[SevenNet-0 (machine-learned potential)] Lu3ZrS4 [Pm-3m]: formation energy from the elements = -1.74 eV per atom